Calculated properties

hexagonal Mn3Sn (space group P63/mmc), Ge substituting for Sn, 1 in 6 | DFT-PBEsol | density of states within about 0.4 eV of the Fermi level 1.253 states/eV per atom | spin polarisation near the Fermi level 32.18 % | net spin moment of the cell 29.34 μB | largest spin moment on one atom 1.724 μB